Calculated properties

Crystal & Symmetry & System & Functional & Remark & Result \\
\hline
CO2(ads) → CO(ads) + O(ads) on CoAl(110) with mixed Al/Co termination & - & - & r2SCAN+rVV10//rev-vdW-DF2 & not checked against measurements; the slab's lower magnetic state isn't used & reaction energy E_rxn, non-interacting separate adsorbates -1.60 eV \\
diamond cubic silicon & Fd-3m & vanadium in an interstitial position, charge +2, spin 3/2, about Td symmetry, nucleus: Si with 4 Si at 2.35 to 2.36 Å, 6.09 Å from the atom with the most spin, mean of 24 alike & DD-PBE0 on HSE06 geometries & - & atomic spin population (Voronoi partitioning) 0.003 electrons \\
amorphous InGaZnO_x (In/Ga/Zn molar ratio 4/1/1) & - & In atom (bonded to 6 O; 3.42 Å from the defect) at an O vacancy (charge +2; the missing O was bonded to 2 In and 2 Zn; nearest metals In at 2.0 Å, Zn at 2.4 Å, In at 2.7 Å, Zn at 2.8 Å and In at 3.4 Å) & LAK on r2SCAN geometries & such values missed their lab check, which had only other elements; a learned potential made the glass; includes a lasting rearrangement of the glass & ¹¹⁵In NQCC (C_Q) 207 MHz \\
aqueous acid–base equilibrium [Hf(HO2)(OH)3(H2O)2] ⇌ H⁺ + [Hf(O2)(OH)3(H2O)2]⁻ & - & ligand, in any protonation state: peroxide & LC-ωPBE-D3(BJ)/SMD//B3LYP-D4 with no outer waters and a literature proton hydration energy & the same calculation in ωB97M-V/SMD missed its lab check; the method's mean absolute error on like measurements is 4.1 log units & pK_a at 25 °C 7.9 \\
self-adatom on bcc Mo(310) & - & larger supercell (156 sites), unreconstructed surface & RPBE & not checked against measurements & formation energy E_f, bulk reference 0.25 eV \\
O interstitial near the amorphous Al2O3/amorphous InGaZnO4 interface & - & 0.8 Å into the amorphous InGaZnO4 from interface 1, bonded to 1 O at charge +2, bonded to 1 Al + 1 Ga + 1 Zn at charge -2 & HISS & one site in one model; includes a wider rearrangement of the stack; the defect moves or rebonds away from this site; not converged with the cell's size; the same calculation in HSE06 missed its lab check & defect effective U parameter centered on charge state 0 0.69 eV; defect effective U parameter centered on charge state -1 -1.71 eV \\
otherwise hydrogen-covered germanium (110) face & - & band of the torsion of SiH bonded to Ge (mixed with the bend of H bonded to Ge and Si; one mode per cell) at the reacting site after the step SiH3* → SiH* + H2(g) (at two bonded surface atoms (Ge-SiH3 and Ge-H)), 1.4 nm² per periodic cell & r2SCAN+rVV10 & not checked against measurements; this method's intensities are noisy on Si and Ge, and weak ones by twofold or more; the product may have lower forms & IR intensity per cell from the dynamic dipole normal to the surface 0.3 km/mol \\
amorphous In-Ga-O with In:Ga = 1:5 & - & O atom (bonded to 3 Ga at 1.84 to 2.24 Å), defect-free, melt-quenched sample 2 & r2SCAN with semicore states & such values missed their lab check; a learned potential made the glass & C_Q (e²qQ/h) of ¹⁷O 4.98 MHz \\
adsorbed RuH(PF2)2 on Ru(0001) & - & - & optB88-vdW//rev-vdW-DF2 & the same calculation in rev-vdW-DF2 missed its lab check; some starts fell apart, so it may be short-lived & E_form using solid Ru and HF, PH3 and H2 gases as references -4.95 eV \\
amorphous SiO2 with 4.1 OH groups/nm² & - & surface O atom (bonded to H and Si, and to Hf of the adsorbate; donating an H bond to O; 1.2 Å below the adsorbate-free surface's top heavy atom; one of 2 alike) beside intact adsorbed HfBr4, adsorbed at a surface density of 0.69 × 10¹⁴ per cm² & PBEsol ΔSCF on r2SCAN+rVV10 geometries & its lab check passed, but had no case like this; one small patch, and a learned potential made the glass; the surface is metastable, as it has a lower form & binding energy E_b of the oxygen 1s level with respect to the vacuum level of the surface without adsorbates (calibrated to one measured line) 538.97 eV; ΔE_B(O 1s) relative to the substrate line 0.81 eV \\
H atom transfer from adsorbed COH to the Al-terminated Al3Ta(110) surface, leaving CO* & - & - & RPBE//rev-vdW-DF2 & not checked against measurements & reaction energy E_rxn, non-interacting separate adsorbates -0.62 eV \\
single Mg atom on free-standing graphene with a six-atom vacancy (one ring removed) whose 6 edge atoms are each terminated by one F & - & relaxed adsorption geometry & r2SCAN+rVV10 & the spin state depends on the k-mesh & m_Hirshfeld(Mg) 0.83 Bohr magnetons; total spin moment M_tot 1.32 Bohr magnetons \\